Calculated properties

a free-standing (110) film of 8 cation layers cut from monoclinic (P21/c) Hf0.5Zr0.5O2, Hf and Zr in alternate planes, with 1 HF taken up on each face per 38 Å² cell by r²SCAN+rVV10 (remark: not checked against measurements; sensitive to the arrangement of H) -> distance between cation planes 7 and 8, counting from the side with the higher vacuum potential 1.399 Å